DFT results

[hybrid DFT (HSE06)] Ca2HfIr3 (P63/mmc), W substituting for Hf, 16.7% W: density of states within about 0.4 eV of the Fermi level = 0.458 states/eV per atom